Simulation summary

As2I2F11 [No. 5] / r2SCAN+D3(BJ) / crystallographic density Dx 4.259 g/cm3 / average distance from each atom to its closest neighbor 1.857 Å / lattice constant a 12.55 Å / b 8.264 Å / c lattice constant 4.873 Å / angle between the a and c axes of the conventional cell 109.0 degrees